- In5NP4 (Cm, No. 8), neutral V_In center (site 2 of 5), simulation box of 30 atoms: DFT-r2SCAN (remark: doubtful: the moment doesn't fit the electron count, so bands are partly filled on this k-mesh) total magnetic moment per cell 0.778 μ_B, largest on-site spin moment 0.174 μ_B